According to DFT (r2SCAN), CoFe5Ge6 (space group P2/m, No. 10) has a shear modulus of 73 GPa and a Young's modulus of 183 GPa.